## Zr$_{4}$ZnIn (C2/m), (110) surface, 7.2 Å film
HSE06 results
electron work function: 3.87 eV